DFT results

- UNCl (uranium nitride chloride) [P4/nmm], (100) facet, 15.3 Å thick film: PBEsol+SOC largest atomic spin magnetic moment 1.627 μB, largest absolute orbital contribution to an atom's magnetic moment 2.661 μB
- GaAl<sub>3</sub>Sb<sub>3</sub>As [R3m], neutral aluminum on the arsenic site, 32-atom simulation cell: HSE06 largest atomic spin magnetic moment 0.112 μB
- Co<sub>2</sub>Ta [Fd-3m]: PBEsol largest atomic spin magnetic moment 0.321 μB
- KCr3S5 [C2/m]: TASK (remark: not the ground state) largest atomic spin magnetic moment 3.344 μB
- TlCoCl3 [P63/mmc]: r2SCAN+rVV10 largest atomic spin magnetic moment 2.615 μB
- Ag2MnF5 [C2/c]: MS0 largest atomic spin magnetic moment 3.689 μB
- CuRb<sub>2</sub>Cl<sub>2</sub>Br<sub>2</sub> [Cmce]: HSE06 largest atomic spin magnetic moment 0.550 μB
- V<sub>2</sub>In<sub>2</sub>O<sub>7</sub> [C2/m]: vdW-DF-cx largest atomic spin magnetic moment 0.929 μB